* β-NaFeO2-type MgSiN2: DFT (r2SCAN) highest polar LO phonon frequency 1036 cm^-1
* ordered Mg0.5Zn0.5Te (Pmc21, No. 26): r2SCAN and r2SCAN+rVV10 highest polar LO phonon frequency 289 cm^-1
* chalcopyrite BeSiN2: DFT (r2SCAN) highest polar LO phonon frequency 1101 cm^-1
* RuBiO4 (P21/c, No. 14): r2SCAN and PBEsol+U highest polar LO phonon frequency 711 cm^-1
* Ga2CaSb2O7 (R32, No. 155): DFT (r2SCAN) highest polar LO phonon frequency 895 cm^-1
* AlNdBa2O5 (P21, No. 4): DFT (r2SCAN) highest polar LO phonon frequency 797 cm^-1
* Ru3Nb2Si2 (R3m, No. 160): DFT (r2SCAN) highest polar LO phonon frequency 352 cm^-1
* AgYTeSe (P21, No. 4): r2SCAN and r2SCAN+rVV10 highest polar LO phonon frequency 218 cm^-1
* Cu2InBS4 (I-4): DFT (r2SCAN) highest polar LO phonon frequency 606 cm^-1
* CsSeCN (Pnma, No. 62): r2SCAN and r2SCAN+rVV10 highest polar LO phonon frequency 2106 cm^-1
* hexagonal NiSe: PBEsol+U highest polar LO phonon frequency 233 cm^-1
* Gd4Ca3O9 (R3, No. 146): r2SCAN and HSE06 highest polar LO phonon frequency 644 cm^-1